{"formula": "Al4Ca3Si6", "sg": "P-3m1, no. 164", "xc": "DFT (PBEsol)", "logarithmic mean energy of the phonons that couple [meV]": 22.4, "product of λ and the phonons' mean square energy [meV²]": 231}
{"formula": "Tm4NiIn", "sg": "F-43m", "case": "(111) surface, no spin", "xc": "DFT (r2SCAN)", "surface energy [J/m2]": 1.15}